r²SCAN+rVV10 predicts that an unsupported w-GaN(101̄0) film (P6_3mc, 6 cation layers) (2×1 lateral supercell (A = 33 Å²), top and bottom surfaces each carrying 2 HCl) (remark: not checked against measurements) has a spacing between cation layers 1 and 2 (counted from the surface, mean of both faces) of 2.765 Å, a spacing between cation layers 2 and 3 (counted from the surface, mean of both faces) of 2.755 Å and a spacing between cation layers 3 and 4 (counted from the surface, mean of both faces) of 2.755 Å.

optB88-vdW//rev-vdW-DF2 predicts that a layer of F(ads) on Si-terminated C49-TiSi₂(021) (axis convention a < c < b) (periodic surface cell of 1.36 square nanometres) (remark: not checked against measurements; the surface itself rearranges; at best metastable in rev-vdW-DF2; may be far too high, as forms that rebuild the surface were set aside) has a mean formation energy per adsorbate (22.1 per nm², against F2(g)) of -3.87 eV.

r²SCAN+rVV10 gives the Mo monovacancy in 4% biaxially tensile-strained freestanding single-layer 2H-MoS₂ (remark: not checked against measurements) a formation energy when neutral (from bcc Mo) of 6.39 eV, a formation energy when neutral (Mo-rich) of 6.39 eV and a formation energy when neutral (S-rich) of 3.76 eV.

r²SCAN+rVV10 predicts that monoclinic (P21/c) Hf0.5Zr0.5O2 with Ca on 9.38% of the cation sites and compensating vacancies on 4.69% of the O sites (stress-free, one quasi-random Zr15Hf14Ca3O61 cell) has an effective coordination number of O of 3.3 and a mean bond length of O of 2.133 Å.